{"formula": "beta-Si3N4", "sg": "P63/m", "case": "Ge on Si's site next to interstitial H, net spin 0 μB at charge +1 and 1 μB at charge 0", "xc": "r2SCAN meta-GGA", "remark": "it has rearranged away from the named sites; one charge is never the lowest (negative U); one vibration describes it poorly; such barriers missed their lab check, and real ones can be far lower", "classical barrier to hole trapping by the defect in charge state 0, from configuration-coordinate curves [eV]": 0.01}
{"formula": "alpha-Al₂O₃", "case": "substitutional Si impurity at the Al site, spin state with total moment 1 μB for defect charge -2 and 0 μB for defect charge -3", "xc": "HISS", "remark": "one vibration describes it poorly; such barriers missed their lab check, and real ones can be far lower", "classical electron-capture energy barrier from the crossing of the configuration-coordinate curves, initial charge -2 [eV]": 0.32, "Marcus barrier height for electron trapping at the defect with charge -2 [eV]": 0.21}
{"formula": "ZnGaInO₄", "sg": "P2/m", "case": "pair made of a Zn-on-Ga antisite defect and a substitutional W impurity at the In site, cations ordered, In site, first shell of 6 O with mean distance 2.19 Å, m_tot = 0 μB at q = +2 and 1 μB at q = +1", "xc": "HSE06 hybrid DFT", "remark": "such barriers missed their lab check, and real ones can be far lower", "classical electron-capture energy barrier from the crossing of the configuration-coordinate curves, initial charge +2 [eV]": 0.09, "classical barrier to hole trapping by the defect in charge state +1, from configuration-coordinate curves [eV]": 0.88}
{"formula": "sinoite (Si₂N₂O)", "case": "substitutional Ge impurity at the Si site, spin state with total moment 0 μB for defect charge 0 and 1 μB for defect charge -1", "xc": "DD-r2SCAN", "remark": "one charge is never the lowest (negative U); from an extrapolated curve; such barriers missed their lab check, and real ones can be far lower", "classical electron-capture energy barrier from the crossing of the configuration-coordinate curves, initial charge 0 [eV]": 0.19, "Marcus barrier height for electron trapping at the defect with charge 0 [eV]": 0.18, "non-radiative hole-capture barrier by Marcus theory, starting from charge state -1 [eV]": 2.26}
{"formula": "Si", "case": "pair made of interstitial Cr and a C substitutional, net magnetization 5 μB (q = +1), 4 μB (q = 0), metastable geometry for q = 0", "xc": "HISS", "remark": "the pair isn't bound at some charges; a lower electronic state isn't ruled out; such barriers missed their lab check, and real ones can be far lower", "classical electron-capture energy barrier from the crossing of the configuration-coordinate curves, initial charge +1 [eV]": 0.00, "Marcus barrier height for electron trapping at the defect with charge +1 [eV]": 0.00}
{"formula": "monoclinic HfO₂", "sg": "P2₁/c", "case": "pair made of an O vacancy defect and a substitutional S impurity at the O site, 3-fold Hf-coordinated O site (mean distance 2.08 Å) and 3-fold Hf-coordinated O site (mean distance 2.08 Å), total magnetic moment 1 μB for q = -1 and 0 μB for q = -2", "xc": "DD-r2SCAN", "remark": "it has rearranged away from the named sites; one charge is never the lowest (negative U); such barriers missed their lab check, and real ones can be far lower", "classical electron-capture energy barrier from the crossing of the configuration-coordinate curves, initial charge -1 [eV]": 0.00, "Marcus barrier height for electron trapping at the defect with charge -1 [eV]": 0.00}
{"formula": "ZnO", "case": "substitutional As impurity at the O site, net magnetization 1 μB (q = +2), 2 μB (q = +1), metastable geometry for q = +2", "xc": "r2SCAN meta-GGA", "remark": "one charge is never the lowest (negative U); one charge would lose its carrier to a band; from an extrapolated curve; such barriers missed their lab check, and real ones can be far lower", "classical electron-capture energy barrier from the crossing of the configuration-coordinate curves, initial charge +2 [eV]": 0.98, "Marcus barrier height for electron trapping at the defect with charge +2 [eV]": 0.81, "non-radiative hole-capture barrier by Marcus theory, starting from charge state +1 [eV]": 0.29}
{"formula": "3C-SiC", "sg": "F-43m", "case": "substitutional Sc impurity at the Si site, spin state with total moment 1 μB for defect charge 0 and 0 μB for defect charge -1", "xc": "r2SCAN meta-GGA", "remark": "such barriers missed their lab check, and real ones can be far lower", "classical electron-capture energy barrier from the crossing of the configuration-coordinate curves, initial charge 0 [eV]": 0.55}
{"formula": "rutile TiO₂", "case": "substitutional Tc impurity at the Ti site, spin state with total moment 0 μB for defect charge +3 and 1 μB for defect charge +2", "xc": "r2SCAN meta-GGA", "remark": "depends on the cell's size; the host also self-traps holes; such barriers missed their lab check, and real ones can be far lower", "classical barrier to hole trapping by the defect in charge state +2, from configuration-coordinate curves [eV]": 0.00, "non-radiative hole-capture barrier by Marcus theory, starting from charge state +2 [eV]": 0.00}
{"formula": "diamond-cubic Ge", "sg": "Fd-3m", "case": "As on Ge's site next to Bi on Ge's site, net spin 1 μB at charge +1 and 0 μB at charge 0", "xc": "HISS", "remark": "one charge is never the lowest (negative U); it has rearranged away from the named sites; one vibration describes it poorly; from an extrapolated curve; such barriers missed their lab check, and real ones can be far lower", "classical electron-capture energy barrier from the crossing of the configuration-coordinate curves, initial charge +1 [eV]": 0.01, "Marcus barrier height for electron trapping at the defect with charge +1 [eV]": 0.00, "non-radiative hole-capture barrier by Marcus theory, starting from charge state 0 [eV]": 0.02}
{"formula": "ordered Hf₀.₅Zr₀.₅O₂", "sg": "Pc", "case": "substitutional Y impurity at the Zr site, spin state with total moment 2 μB for defect charge +1 and 1 μB for defect charge 0", "xc": "r2SCAN meta-GGA", "remark": "the same atoms are lower as another defect; one charge would lose its carrier to a band; the host also self-traps holes; from an extrapolated curve; such barriers missed their lab check, and real ones can be far lower", "classical barrier to hole trapping by the defect in charge state 0, from configuration-coordinate curves [eV]": 0.24, "non-radiative hole-capture barrier by Marcus theory, starting from charge state 0 [eV]": 0.25}
{"formula": "GaN", "case": "pair made of a substitutional Cd impurity at the Ga site and a substitutional Ca impurity at the Ga site, spin state with total moment 1 μB for defect charge +1 and 0 μB for defect charge 0", "xc": "HISS", "remark": "the spin is unsure; may be a broken-symmetry spin state; such barriers missed their lab check, and real ones can be far lower", "classical barrier to hole trapping by the defect in charge state 0, from configuration-coordinate curves [eV]": 0.03, "non-radiative hole-capture barrier by Marcus theory, starting from charge state 0 [eV]": 0.04}
{"formula": "zincblende ZnS", "case": "substitutional P impurity at the S site, spin state with total moment 1 μB for defect charge 0 and 0 μB for defect charge -1", "xc": "HSE06 hybrid DFT", "remark": "such barriers missed their lab check, and real ones can be far lower", "classical electron-capture energy barrier from the crossing of the configuration-coordinate curves, initial charge 0 [eV]": 1.38, "Marcus barrier height for electron trapping at the defect with charge 0 [eV]": 2.35, "non-radiative hole-capture barrier by Marcus theory, starting from charge state -1 [eV]": 0.08}
{"formula": "CuAu-I ordered InGaAs2", "sg": "P-4m2", "case": "Au on Ga's site, net spin 0 μB at charge 0 and 1 μB at charge -1", "xc": "DD-r2SCAN", "remark": "the spin is unsure; such barriers missed their lab check, and real ones can be far lower", "classical electron-capture energy barrier from the crossing of the configuration-coordinate curves, initial charge 0 [eV]": 0.17, "Marcus barrier height for electron trapping at the defect with charge 0 [eV]": 0.20, "non-radiative hole-capture barrier by Marcus theory, starting from charge state -1 [eV]": 0.22}
{"formula": "monoclinic Ga₂O₃", "case": "pair made of an O vacancy defect and a substitutional Ti impurity at the Ga site, Ga site: 6-fold O coordination, mean distance 2.00 Å, O site: 3-fold Ga coordination, mean distance 1.87 Å, net moment 0 μB (q = +1) and 1 μB (q = 0)", "xc": "HISS", "remark": "the pair isn't bound at some charges; the host also self-traps holes; such barriers missed their lab check, and real ones can be far lower", "classical barrier to hole trapping by the defect in charge state 0, from configuration-coordinate curves [eV]": 1.66, "non-radiative hole-capture barrier by Marcus theory, starting from charge state 0 [eV]": 1.08}
{"formula": "bixbyite In2O3", "sg": "Ia-3", "case": "N on O's site next to interstitial H, net spin 1 μB at charge +1 and 0 μB at charge 0, in a metastable form at charge +1", "xc": "r2SCAN meta-GGA", "remark": "one charge is never the lowest (negative U); such barriers missed their lab check, and real ones can be far lower", "classical electron-capture energy barrier from the crossing of the configuration-coordinate curves, initial charge +1 [eV]": 0.12}